Computed values

| Crystal | Symmetry | Case | Functional | Remark | Surface energy σ [J/m2] |
|---|---|---|---|---|---|
| Ag1 Li3 | Fm-3m | (110) face, film thickness 4.5 Å | PBE+D4 | doubtful: it includes the strain energy of another functional's geometry | 0.6 |
| Cu2ClI | Pmc21 | (010) surface, 21.0 Å film | PET-OMAD-S (machine-learned potential) | - | 0.1 |
| As1 Nb1 | I4_1md | (110) face, film thickness 7.3 Å | SCAN | doubtful: it includes the strain energy of another functional's geometry | 2.0 |
| La3 P1 Te2 | I4/mmm | (110) face, film thickness 12.7 Å | MACE-MPA-0 (machine-learned potential) | - | 0.4 |
| Al2 As1 P1 | R3m | (11-20) face, film thickness 7.9 Å | PBE | - | 0.8 |
| Ba2 N1 | R-3m | (11-20) face, film thickness 5.9 Å | AM05 | doubtful: it includes the strain energy of another functional's geometry | 0.6 |
| rock-salt RbH | Fm-3m | (110) surface, 12.6 Å film | PBEsol | - | 0.3 |
| In2 N5 Sc3 | C2/m | (100) face, film thickness 18.4 Å | PBE | doubtful: it includes the strain energy of another functional's geometry | 2.2 |
| TiMoN2 | P-3m1 | (10-10) surface, 9.8 Å film | PBEsol | - | 2.2 |
| Ga1 In1 P1 Sb1 | P3m1 | (11-20) face, film thickness 8.4 Å | PBE | doubtful: it includes the strain energy of another functional's geometry | 0.2 |
| Br2 Cs1 K1 | R-3m | (11-20) face, film thickness 5.0 Å | PET-MAD-S 1.6+D3(BJ) (machine-learned potential) | - | 0.2 |
| AuFeTe2 | P-3m1 | (10-10) surface, 7.2 Å film | PET-OMat-S (machine-learned potential) | - | 0.3 |
| Au3 Bi1 | Pmmn | (100) face, film thickness 4.6 Å | RPBE | doubtful: it includes the strain energy of another functional's geometry | 0.5 |
| CsYHgSe3 | Cmcm | (110) surface, 12.2 Å film | r2SCAN | - | 0.3 |
| Hg1 N2 Ti1 | P3m1 | (11-20) face, film thickness 3.4 Å | SevenNet-0 (machine-learned potential) | - | 0.6 |
| Ag3 Pd1 | I4/mmm | (100) face, film thickness 10.3 Å | EAM (force field) | - | 1.1 |